1. 2H-molybdenum disulphide, titanium-for-molybdenum substitution next to a sulfur-site vacancy, 2H polytype, at the measured lattice, charge -2, atom: Mo with 5 S at 2.37 to 2.40 Å, 2.4 Å from the defect: r2SCAN ΔSCF (remark: such values missed their lab check, which had only other elements) Mo 3d BE shift vs. pristine crystal -1.24 eV, initial-state term of ΔE$_B$(Mo 3d) (defective minus perfect crystal) -1.13 eV, core-hole screening component of the molybdenum 3d XPS chemical shift vs. the defect-free crystal -0.11 eV
2. bixbyite In2O3 [Ia-3], C on O's site next to Mo on In's site, charge +1, on the In site with 6 O at 2.13 to 2.23 Å, atom: Mo with 1 C at 1.78 Å and 5 O at 1.95 to 2.43 Å, part of the defect: HSE06 ΔSCF on r2SCAN geometries (remark: such values missed their lab check, which had only other elements) Mo 3d core-level shift with respect to Mo_In in the +3 charge state -3.18 eV